Computed values

Al2O3 on cation-terminated In0.5Ga0.5As(001), In atom (bonded to 2 O at 2.07 to 2.10 Å and 2 As at 2.65 to 2.67 Å; 0.5 Å into the In0.5Ga0.5As from the interface) in a stack / HSE06 ΔSCF (remark: atoms' shifts narrowly missed their lab check; one small model of the interface; the alloy is an ordered stand-in) / In 3d CLS vs. mean BE inside In0.5Ga0.5As 0.42 eV
rutile TiO2, stress-free, space group P42/mnm / r²SCAN+rVV10 (remark: not checked against measurements) / smallest lattice constant 2.951 Å / middle value of the three lattice constants 4.584 Å / length of the longest cell axis 4.584 Å / cell volume divided by the number of formula units 31.00 Å^3 / max. displacement from ideal site 0.00 Å
amorphous InGaZnO4 with a low mass density of 4.75 g cm⁻³, O atom (neighbours Ga at 1.83 Å (which has 4 O), Zn at 1.86 Å (3 O), Ga at 1.92 Å (3 O); 2.27 Å from the defect) at an O vacancy (charge 0; the missing O was bonded to 1 In, 1 Ga and 1 Zn; nearest metals Ga at 1.5 Å, In at 1.9 Å, Zn at 2.2 Å, Ga at 3.3 Å and Ga at 3.4 Å) / LAK ΔSCF on r²SCAN geometries (remark: not checked against measurements; a learned potential made the glass) / O 1s chemical shift in binding energy, referenced to the average of all O sites in the defect-free film 0.15 eV
amorphous 1:1:2 indium-gallium-zinc oxide, O atom (bonded to 2 In and 1 Zn; 3.00 Å from the defect) at an O vacancy (charge 0; the missing O was bonded to 1 In and 2 Zn; nearest metals In at 1.8 Å, Zn at 1.8 Å, Zn at 2.2 Å, Zn at 2.8 Å and In at 3.4 Å) / HSE06 on r²SCAN geometries (remark: such values missed their lab check; a learned potential made the glass) / ¹⁷O C_Q 5.91 MHz
NH2/H-terminated AlN(10-10), with one NH2 per surface Al and one H per surface N, reaction N-H* + N-AlMe(OiPr)* → (N)2Al(OiPr)* + CH4 (later ligand exchange; following N-H* + AlMe2(OiPr) → N-AlMe(OiPr)* + CH4; the grafted Al is bonded to one N and one NH2 of the surface), slab model with a 0.93 nm² lateral cell / ωB97M-V//r²SCAN+rVV10 (remark: r2SCAN+rVV10 missed its lab check on barriers; may be largely strain) / energy barrier 1.82 eV / reverse activation energy from the adsorbed products 1.40 eV
ZrCl4 adsorbed on the clean β-Si3N4(0001) surface, coverage 0.67 × 10¹⁴ cm⁻², molecular state / HSE06-D3//r²SCAN+rVV10 (remark: not checked against measurements; the surface is metastable, as it has a lower form) / adsorbate binding energy Eb (more negative = stronger binding) -6.43 eV
Si(001)-(2×1):H surface, apart from the reacting sites, reaction Si2H6(g) → SiH3* + SiH3* (dissociative adsorption) at the two atoms of one dimer (bare Ge and bare Ge), slab model with a 2.36 nm² lateral cell / transition-state theory on HSE06-D3(BJ)//r²SCAN+rVV10 (remark: r2SCAN+rVV10 missed its lab check on barriers) / log₁₀ of the first-order rate constant for reaction from the adsorbed state, in s⁻¹, at 800 °C 8.5 / log₁₀ of the first-order rate constant for reaction from the adsorbed state, in s⁻¹, at 1000 °C 9.0
silver substituted for one silicon atom 2.6 Å beneath the silicon-terminated (011) surface of RhSi with the MnP-type structure, b < a < c setting / r²SCAN+rVV10 on rescaled rev-vdW-DF2 geometries (remark: the same calculation in rev-vdW-DF2 missed its lab check on pure metals) / substitutional energy of Ag at the Si site (μ_Ag and μ_Si from the pure solids) 3.53 eV / segregation energy ΔE_seg referenced to a like site 4.2 Å beneath the surface (negative values favour this site) -0.14 eV
amorphous 1:3:6 indium-gallium-zinc oxide, interstitial H (charge 0; as H on metal; nearest metals Zn at 1.8 Å, Zn at 1.8 Å, Ga at 2.9 Å, Ga at 2.9 Å and Zn at 3.2 Å) / r2SCAN (remark: not checked against measurements; a learned potential made the glass; the structure isn't a minimum in HSE06; this form is never the stable one in HSE06) / overall ESR hyperfine broadening from In, Ga and H nuclei (standard deviation σ) 14.6 mT / standard deviation of the full EPR spectrum due to In, Ga and H hyperfine splittings excluding the largest-contributing nucleus 1.8 mT / spin-density participation ratio normalised to a cell of about 150 atoms 0.040
TiSi2 in Fddd, C54 structure, axes b < a < c, in biaxial tension in (001), equal strains in the plane, free along its normal / r2SCAN / lowest phonon frequency at 14% biaxial strain (small-supercell wavevectors, translational modes excluded, negative if imaginary) 1.46 THz
F adatom on Si-terminated tetragonal WSi2(112) / rev-vdW-DF2 (remark: this method missed its lab check) / adsorption energy ΔE_ads (exothermic negative) -5.66 eV / formation energy (reference species: HF(g), H2(g)) -1.77 eV
4H-SiC in P63mc, W on Si's site, 4H polytype, charge +2, on the Si site with 4 C at 1.88 to 1.89 Å / r2SCAN (remark: such values missed their lab check; the frozen core may make Si's shifts 10 to 20% too large) / initial-state Si 2p core-level binding-energy shift relative to the perfect crystal, averaged over 9 atoms 3.1 Å from the defect center 0.95 eV / initial-state Si 2p core-level binding energy shift relative to the pristine crystal for an atom 3.2 Å from the defect center 0.97 eV
short-circuited capacitor of tetragonal P4mm BaTiO3(001) with Ni-terminated NiAl(001) electrodes, 16 cation planes thick, ending in TiO2 below and BaO above, CsCl-type NiAl strained to fit the film, abrupt single-domain model, polarized toward the top interface, reached by spontaneous reversal from the opposite polarity / r²SCAN+rVV10 (remark: the same calculation in HSE06 missed its lab check; a band edge is near the Fermi level in r2SCAN+rVV10, so carriers may spill into the film) / Φn (P pointing away from the interface) 0.30 eV / φBn at the interface where P points from the film into the electrode 0.21 eV / Schottky barrier for holes ΦBp (P away from the contact) 1.92 eV / p-type Schottky barrier with polarisation pointing towards the interface 2.01 eV
Ge-doped monoclinic ZrO2 (P21/c) with 6.25% of cation sites substituted, coherent with the (001) plane of the polar phase at +2% biaxial strain, in its own most stable orientation, one SQS supercell (Zr30Ge2O64) / r2SCAN (remark: not checked against measurements) / ⟨ε^S⟩, static relative permittivity 20.1 / strain-clamped static permittivity along the film normal, with both the long axis and the twofold axis in the plane of the film 22.3 / mean high-frequency relative permittivity 4.80 / smallest principal value of εr^S (static) 17.2 / intermediate principal static dielectric constant at constant strain 20.7 / highest principal static relative permittivity at constant strain 22.4
the reaction Ta(NH3)F3* → TaF3* + NH3* on N-terminated ε-TaN(10-11) / r²SCAN+rVV10//rev-vdW-DF2 (remark: this method puts whole depositions too far uphill) / ΔrE for separately adsorbed species -0.67 eV
rutile germanium oxide in P42/mnm, tetragonal, migration of the F interstitial, path: the lowest for long-range travel along one line, charge -1 / PBEsol (remark: a rival form or path lies close; not checked against measurements) / migration volume (positive if pressure raises the barrier) 1.2 Å^3 / biaxial strain sensitivity of the activation energy for migration, (001) plane, tension positive -21 meV/% / lower limit over orientations of the slope of hopping barrier versus tensile strain, uniaxial loading along [100] -50 meV/% / largest (most positive) strain coefficient of the migration energy among orientations, under uniaxial tension along [100] 40 meV/%
one adsorbed iridium atom on the (111) surface of Ir / r²SCAN+rVV10 (remark: this method missed its lab check on metal adatoms) / adatom binding energy relative to the free atom (negative = bound) -5.420 eV
pseudomorphic Rh on Ni(110), 2 monolayers / r²SCAN+rVV10 / surface work function 5.12 eV / closest film–substrate contact to Ni, first film layer 2.54 Å / average Bader charge of the first-layer atoms -0.10 e / magnitude of the Hirshfeld spin moment per top-layer atom 0.42 μB / top-layer d-band center, εd − EF -1.90 eV
amorphous 4:2:3 indium-gallium-zinc oxide, O atom (neighbours Ga at 1.86 Å (which has 4 O), In at 2.18 Å (6 O), In at 2.18 Å (6 O)), undefected host, quenched structure no. 5 / HSE06 ΔSCF on r²SCAN geometries (remark: not checked against measurements; a learned potential made the glass) / O 1s chemical shift in binding energy, referenced to the average of all O sites in the defect-free film 0.25 eV
decomposition of adsorbed SiCl2(CH3)2 to adsorbed SiCl2CH3 and adsorbed CH3 on the Ru(0001) surface / harmonic transition-state theory on rev-vdW-DF2 (remark: this method missed its lab check on barriers; the path may rise further; only an estimate, as no saddle converged; further bonds break past the saddle) / base-10 logarithm of the forward reaction rate constant in s⁻¹ at 200 °C 9.5 / base-10 logarithm of the forward reaction rate constant in s⁻¹ at 300 °C 10.0 / base-10 logarithm of the forward reaction rate constant in s⁻¹ at 400 °C 10.3 / log10 of the backward rate constant in site⁻¹ s⁻¹ at 300 °C and unit coverages -2.1 / log10 of the reactive uptake coefficient per gas-surface collision at T = 300 °C -0.7
gaseous BCl2(PH3), name: dichloro(phosphine)boron / ωB97X-D3(BJ) / energy of zero-point vibrations 0.918 eV / lowest harmonic vibrational frequency 155 1/cm / ω_max (harmonic) 2534 1/cm
bare CoSi2(111), ending in a Si-Co-Si trilayer, C atom (bonded to 3 H and N; one of 2 alike) of intact adsorbed HNMe2, coverage 0.91 per nm² / r²SCAN ΔSCF on r²SCAN+rVV10 geometries (remark: its lab check passed, but had no case like this) / C 1s core-level binding energy relative to EF (calibrated against one experimental peak) 285.98 eV
amorphous indium-zinc oxide (1:1 In:Zn), O atom (neighbours Zn at 1.97 Å (which has 3 O), In at 2.08 Å (5 O), In at 2.11 Å (5 O), Zn at 2.30 Å (5 O); 2.43 Å from the defect) at an O vacancy holding one H (charge +1; as H on metal; the missing O was bonded to 1 In and 3 Zn; nearest metals Zn at 1.9 Å, Zn at 2.0 Å, Zn at 2.1 Å, Zn at 2.7 Å and In at 3.0 Å) / LAK on r²SCAN geometries (remark: such values missed their lab check; a learned potential made the glass; includes a lasting rearrangement of the glass) / ¹⁷O C_Q 2.13 MHz / asymmetry ηQ of the quadrupole coupling tensor 0.62
an isolated pair of neutral Mn and Mo atoms, lowest electronic state found, positive if the Mo end is positive / scalar-relativistic r²SCAN / dipole moment function μ(R) at R = 0.6 Å 3.00 D / dipole moment function μ(R) at R = 0.7 Å -0.41 D / dipole moment function μ(R) at R = 0.8 Å 0.02 D / dipole moment function μ(R) at R = 0.9 Å 0.15 D / dipole moment function μ(R) at R = 1 Å 0.23 D / dipole moment function μ(R) at R = 1.1 Å 0.39 D